tetragonal LuCrRh₆ (P4/mmm)
functional: SCAN
remark: doubtful: it includes the strain energy of another functional's geometry
formation energy from the elements: -0.4 eV atom⁻¹